Task: estimate the r2SCAN meta-GGA result for Hf2MnCu in Fm-3m.
Answer: DOS(EF) 0.64 per eV per atom

Q: What does r2SCAN meta-GGA give for Mg14GaAl in P-6m2?
A: The DOS(EF) is 0.37 per eV per atom.

Task: estimate the r2SCAN meta-GGA result for Y6Ga2Al in P-62m.
Answer: DOS(EF) 0.57 per eV per atom

Task: estimate the r2SCAN meta-GGA result for Ca4Zn2Ga in R-3m.
Answer: DOS(EF) 0.66 per eV per atom

Q: What does r2SCAN meta-GGA give for La4AgGaO in Cmcm?
A: The DOS(EF) is 0.27 per eV per atom.

Q: What does r2SCAN meta-GGA give for YScNi2 in Amm2?
A: The DOS(EF) is 0.74 per eV per atom.

Task: estimate the r2SCAN meta-GGA result for YSi in Cmcm.
Answer: DOS(EF) 0.56 per eV per atom

Task: estimate the r2SCAN meta-GGA result for CuAgAl in P2_1/m.
Answer: DOS(EF) 0.27 per eV per atom

Q: What does r2SCAN meta-GGA give for Au2TaAl in P4mm?
A: The DOS(EF) is 0.25 per eV per atom.

Task: estimate the r2SCAN meta-GGA result for La12MgIn3 in P4/mmm.
Answer: DOS(EF) 1.19 per eV per atom

Task: estimate the r²SCAN+U result for Sr3Mn2RuO9 in P-3m1.
Answer: DOS(EF) 0.095 per eV per atom

Task: estimate the r2SCAN meta-GGA result for Ca2Mg2Cu3 in C2/m.
Answer: DOS(EF) 0.48 per eV per atom

Q: What does r2SCAN meta-GGA give for Hf8In2C3N3 in P-3m1?
A: The DOS(EF) is 0.22 per eV per atom.

Task: estimate the r2SCAN meta-GGA result for Mn13Si3 in P4mm.
Answer: DOS(EF) 0.61 per eV per atom

Q: What does r2SCAN meta-GGA give for ordered Ba0.2Sr0.8Zn in P4/mmm?
A: The DOS(EF) is 0.64 per eV per atom.

Q: What does r2SCAN meta-GGA give for YMg2Pd9 in P4/mmm?
A: The DOS(EF) is 0.92 per eV per atom.

Q: What does r2SCAN meta-GGA give for Ba3CuGa2 in C2/c?
A: The DOS(EF) is 0.70 per eV per atom.

Q: What does r2SCAN meta-GGA give for CaAu2Ga in P6_3/mmc?
A: The DOS(EF) is 0.36 per eV per atom.

Task: estimate the r2SCAN meta-GGA result for NbRh4Zn3 in P4/mmm.
Answer: DOS(EF) 0.24 per eV per atom

Task: estimate the r²SCAN+rVV10 result for Y4Bi2PSe in P2/m.
Answer: DOS(EF) 0.27 per eV per atom

Task: estimate the r2SCAN meta-GGA result for WMo5 in C2/m.
Answer: DOS(EF) 0.53 per eV per atom

Q: What does r2SCAN meta-GGA give for Fe6Ge2Si in P-62m?
A: The DOS(EF) is 0.33 per eV per atom.

Task: estimate the r2SCAN meta-GGA result for ZrCu2Al2 in P4/nmm.
Answer: DOS(EF) 0.44 per eV per atom

Q: What does r2SCAN meta-GGA give for MoMnGaC in P-6m2?
A: The DOS(EF) is 0.54 per eV per atom.

Q: What does r2SCAN meta-GGA give for Sc6CSe3S2 in C2/m?
A: The DOS(EF) is 0.43 per eV per atom.

Task: estimate the r2SCAN meta-GGA result for HfZr5In6 in Immm.
Answer: DOS(EF) 0.59 per eV per atom

Task: estimate the r2SCAN meta-GGA result for YHfB4 in P6/mmm.
Answer: DOS(EF) 0.21 per eV per atom

Q: What does r²SCAN+rVV10 give for AsTe3 in R-3m?
A: The DOS(EF) is 0.52 per eV per atom.

Q: What does r²SCAN+rVV10 give for Ba5SiAt4 in I4/m?
A: The DOS(EF) is 0.52 per eV per atom.

Q: What does r²SCAN+rVV10 give for LaZrBi3 in Pbcm?
A: The DOS(EF) is 0.41 per eV per atom.

Q: What does r²SCAN+rVV10 give for LaSbSe in Imm2?
A: The DOS(EF) is 0.056 per eV per atom.

Q: What does r2SCAN meta-GGA give for SrLa2Rh2 in C2/m?
A: The DOS(EF) is 0.63 per eV per atom.